Calculated properties

[DFT-PBEsol] C diffusion along the Σ9 (111)/(-1-15)[1-10] asymmetric tilt grain boundary in fcc Cu (remark: the same calculation in r2SCAN missed its lab check; metastable, as the host can rebuild around the defect): interstitial C energy relative to the most stable C site there = 0.00 eV